Simulation summary

## orthorhombic Sr$_2$Zn$_3$Ge (Pmm2, no. 25)
r2SCAN, from the Fermi surface results
average plasma frequency ω$_p$: 4.04 eV